{"compound": "a-SiO2 (4.1 OH/nm²)", "system": "AlCl3 adsorbed, 1.45 nm² periodic slab, gas held at 10 Pa", "method": "transition-state theory on ωB97M-V//r²SCAN+rVV10", "remark": "not checked against measurements; one patch of a glass that a learned potential made; the reference surface relaxed to a lower form; the slab has a lower form", "log10 of the equilibrium fractional coverage by the intact molecule at 250 °C, ignoring reactions": 0.0}
{"compound": "clean (110) surface of tungsten", "system": "bis(cyclopentadienyl)dimethylhafnium adsorbed on a full inhibitor layer of (dimethylamino)trimethylsilane (bound by SiMe3(NMe2) → SiC5H14N* + ½ H2; 2.0 per nm²), less one molecule per cell,, 1.48 nm² periodic slab, gas held at 10 Pa", "method": "transition-state theory on r²SCAN+rVV10", "remark": "not checked against measurements; with estimated vibrations", "log10 of the equilibrium fractional coverage by the intact molecule at 250 °C, ignoring reactions": 0.0}
{"compound": "amorphous Si3N4 with 4.3 NH2 and 4.3 NH per nm²", "system": "tetrakis(dimethylamido)hafnium adsorbed on a full inhibitor layer of butanal (bound by butanal → C4H8O*; 0.9 per nm²), 1.16 nm² cell, gas at 10 Pa", "method": "transition-state theory on optB88-vdW//r²SCAN+rVV10", "remark": "not checked against measurements; one patch of a glass that a learned potential made; the slab has a lower form; with estimated vibrations", "log10 of the equilibrium fractional coverage by the intact molecule at 250 °C, ignoring reactions": -8.6}
{"compound": "bare Ru(0001)", "system": "dicarbonyl(cyclopentadienyl)(ethyl)ruthenium adsorbed on a full inhibitor layer of butanethiol (bound by BuSH → C4H9S* + ½ H2; 5.7 per nm²), 1.57 nm² cell, gas at 10 Pa", "method": "transition-state theory on rev-vdW-DF2//r²SCAN+rVV10", "remark": "not checked against measurements; with estimated vibrations", "log10 of the equilibrium fractional coverage by the intact molecule at 250 °C, ignoring reactions": -12.0}
{"compound": "clean TiN(100) surface", "system": "TiCl4 adsorbed on a full inhibitor layer of butanethiol (bound by BuSH → C4H9S* + ½ H2; 5.6 per nm²), 1.78 nm² periodic slab, gas held at 10 Pa", "method": "transition-state theory on rev-vdW-DF2//r²SCAN+rVV10", "remark": "not checked against measurements; the reference layer relaxed to a lower form; with estimated vibrations", "log10 of the equilibrium fractional coverage by the intact molecule at 250 °C, ignoring reactions": -9.8}
{"compound": "amorphous Al2O3 with 7.2 OH per nm²", "system": "AsH3 adsorbed, 1.11 nm² cell, gas at 10 Pa", "method": "transition-state theory on HSE06-D3(BJ)//r²SCAN+rVV10", "remark": "not checked against measurements; one patch of a glass that a learned potential made; the slab has a lower form", "log10 of the equilibrium fractional coverage by the intact molecule at 250 °C, ignoring reactions": -7.1}
{"compound": "clean (111) surface of copper", "system": "tetrakis(dimethylamido)hafnium adsorbed on a full inhibitor layer of diethyl sulfide (bound by Et2S → C4H9S* + ½ H2; 2.7 per nm²), 1.48 nm² periodic slab, gas held at 10 Pa", "method": "transition-state theory on r²SCAN+rVV10", "remark": "not checked against measurements; with estimated vibrations", "log10 of the equilibrium fractional coverage by the intact molecule at 250 °C, ignoring reactions": -8.8}
{"compound": "F-terminated amorphous HfO2 (6.7 F nm⁻²)", "system": "(dimethylamino)trimethylsilane adsorbed, 1.19 nm² periodic slab, gas held at 10 Pa", "method": "transition-state theory on HSE06-D3(BJ)//r²SCAN+rVV10", "remark": "not checked against measurements; one patch of a glass that a learned potential made; the slab has a lower form", "log10 of the equilibrium fractional coverage by the intact molecule at 250 °C, ignoring reactions": -0.5}